Si2C6H18S (C2/c); diffusion Monte Carlo on cohesion (with LDA's fixed nodes); diffusion Monte Carlo cohesive energy: 4.01 eV atom⁻¹
RbSc2F7 (Cmmm); diffusion Monte Carlo on cohesion (with LDA's fixed nodes); diffusion Monte Carlo cohesive energy: 5.555 eV atom⁻¹
Rb2Te2 (Pbam, orthorhombic); diffusion Monte Carlo on cohesion (with LDA's fixed nodes); diffusion Monte Carlo cohesive energy: 2.67 eV atom⁻¹
NaBaTeF (P4/nmm, tetragonal); diffusion Monte Carlo on cohesion (with LDA's fixed nodes); diffusion Monte Carlo cohesive energy: 4.12 eV atom⁻¹
(HPOI3)(AsF6) (Pnma, orthorhombic); diffusion Monte Carlo on cohesion (with LDA's fixed nodes); diffusion Monte Carlo cohesive energy: 3.12 eV atom⁻¹
Sr2O(CN2) (C2/c); diffusion Monte Carlo on cohesion (with LDA's fixed nodes); diffusion Monte Carlo cohesive energy: 5.44 eV atom⁻¹
Na2Sb4O7 (C2/c, monoclinic); diffusion Monte Carlo on cohesion (with LDA's fixed nodes); diffusion Monte Carlo cohesive energy: 4.05 eV atom⁻¹
SrMg2P2 (P-3m1, trigonal); diffusion Monte Carlo on cohesion (with LDA's fixed nodes); diffusion Monte Carlo cohesive energy: 3.44 eV atom⁻¹
rock-salt MgSe (Fm-3m); diffusion Monte Carlo on cohesion (with LDA's fixed nodes); diffusion Monte Carlo cohesive energy: 3.53 eV atom⁻¹ [experiment: MgSe (phase not stated): cohesive energy = 662 kJ/mol (heats of formation)]
Te2O5 (P21); diffusion Monte Carlo on cohesion (with LDA's fixed nodes); diffusion Monte Carlo cohesive energy: 3.35 eV atom⁻¹
rubidium calcium bromide (Pnma, orthorhombic); diffusion Monte Carlo on cohesion (with LDA's fixed nodes); diffusion Monte Carlo cohesive energy: 3.69 eV atom⁻¹
silicon ditelluride (P21/c, monoclinic); diffusion Monte Carlo on cohesion (with LDA's fixed nodes); diffusion Monte Carlo cohesive energy: 3.287 eV atom⁻¹
SrMg2N2 (P-3m1, trigonal); diffusion Monte Carlo on cohesion (with LDA's fixed nodes); diffusion Monte Carlo cohesive energy: 3.72 eV atom⁻¹
Ba(N3)Cl (P21/m, monoclinic); diffusion Monte Carlo on cohesion (with LDA's fixed nodes); diffusion Monte Carlo cohesive energy: 4.51 eV atom⁻¹
beta-SrCN2 (R-3m); diffusion Monte Carlo on cohesion (with LDA's fixed nodes); diffusion Monte Carlo cohesive energy: 5.69 eV atom⁻¹
(C6H16O2N2)(HI2O6)(IO3) (P21); diffusion Monte Carlo on cohesion (with LDA's fixed nodes); diffusion Monte Carlo cohesive energy: 3.70 eV atom⁻¹
α-lithium nitride; diffusion Monte Carlo on cohesion (with LDA's fixed nodes); diffusion Monte Carlo cohesive energy: 2.85 eV atom⁻¹
tetragonal barium peroxide (I4/mmm, tetragonal); diffusion Monte Carlo on cohesion (with LDA's fixed nodes); diffusion Monte Carlo cohesive energy: 4.51 eV atom⁻¹
Na2B2Se7 (C2/c, monoclinic); diffusion Monte Carlo on cohesion (with LDA's fixed nodes); diffusion Monte Carlo cohesive energy: 3.45 eV atom⁻¹
AsSe2 (C2, monoclinic); diffusion Monte Carlo on cohesion (with LDA's fixed nodes); diffusion Monte Carlo cohesive energy: 2.80 eV atom⁻¹
SeS7 (P-1, triclinic); diffusion Monte Carlo on cohesion (with LDA's fixed nodes); diffusion Monte Carlo cohesive energy: 2.81 eV atom⁻¹
hexagonal yttria (P-3m1, trigonal); diffusion Monte Carlo on cohesion (with LDA's fixed nodes); diffusion Monte Carlo cohesive energy: 7.21 eV atom⁻¹ [experiment: Y2O3 (cubic, Ia-3): cohesive energy = 7.27 eV per atom (atomization enthalpy at 298 K, thermochemical cycle)]
θ-Al2O3 (C2/m); diffusion Monte Carlo on cohesion (with LDA's fixed nodes); diffusion Monte Carlo cohesive energy: 6.40 eV atom⁻¹ [experiment: Al2O3 (phase not stated): cohesive energy = 734.05 kcal/mol (enthalpy of atomisation at 298.15 K)]
Sc6TeO12 (R-3, rhombohedral); diffusion Monte Carlo on cohesion (with LDA's fixed nodes); diffusion Monte Carlo cohesive energy: 6.36 eV atom⁻¹
ordered Ba0.5Sr0.5F2 (I41/amd, tetragonal); diffusion Monte Carlo on cohesion (with LDA's fixed nodes); diffusion Monte Carlo cohesive energy: 5.28 eV atom⁻¹
chalcopyrite magnesium silicon phosphide (I-42d, tetragonal); diffusion Monte Carlo on cohesion (with LDA's fixed nodes); diffusion Monte Carlo cohesive energy: 3.777 eV atom⁻¹
Ba5SiO4Cl6 (C2/c, monoclinic); diffusion Monte Carlo on cohesion (with LDA's fixed nodes); diffusion Monte Carlo cohesive energy: 5.16 eV atom⁻¹
table salt; diffusion Monte Carlo on cohesion (with LDA's fixed nodes); diffusion Monte Carlo cohesive energy: 3.35 eV atom⁻¹ [experiment: cohesive energy = 640 kJ/mol (enthalpy of atomization)]
scheelite-type lithium scandium tetrafluoride; diffusion Monte Carlo on cohesion (with LDA's fixed nodes); diffusion Monte Carlo cohesive energy: 5.445 eV atom⁻¹
BaAl(BO3)F2 (P-62c); diffusion Monte Carlo on cohesion (with LDA's fixed nodes); diffusion Monte Carlo cohesive energy: 6.15 eV atom⁻¹
strontium thioaluminate (Fddd, orthorhombic); diffusion Monte Carlo on cohesion (with LDA's fixed nodes); diffusion Monte Carlo cohesive energy: 4.683 eV atom⁻¹
Sr5CaO6 (C2/m, monoclinic); diffusion Monte Carlo on cohesion (with LDA's fixed nodes); diffusion Monte Carlo cohesive energy: 5.30 eV atom⁻¹